Calculated properties

Crystal; Symmetry; Functional; Modulus of rigidity [GPa]; Modulus of elasticity [GPa]; Poisson coefficient; Density [g/cm^3]; Incompressibility K [GPa]; Universal anisotropy index (5G_V/GR + KV/KR − 6)
Ca2CuGa2; C2/m; r²SCAN; 26.4; 67.7; 0.28; 4.27; 51.6; 0.38
Pd2HfF8; No. 12; r²SCAN; 19.8; 52.6; 0.33; 5.87; 32.0; 9.9
BaIrAl2; R-3m; r²SCAN; 34.1; 87.9; 0.29; 6.50; 66.8; 3.9
NiPtCu; P4/nmm; r²SCAN; 75.0; 201; 0.34; 14; 208; 2.4